InGa3PSb3 (Pmm2) | GGA-PBEsol | computed band gap: 0.00 eV
LiLuNiSi (F-43m) | HSE06 hybrid DFT | computed band gap: 0.81 eV